{"compound": "CoNiIn", "space_group": "P3m1", "method": "LDA", "electronic DOS in a window of about ±0.2 eV centered on the Fermi energy [states/eV per atom]": 1.143, "spin polarization near the Fermi level [%]": -46.64, "largest local magnetic moment (spin contribution) [Bohr magnetons]": 0.971}
{"compound": "ordered W0.125Mo0.875", "space_group": "P2/m", "system": "(100) biaxial strain, ε = +2.4%", "method": "PBE", "electronic DOS in a window of about ±0.2 eV centered on the Fermi energy [states/eV per atom]": 0.626}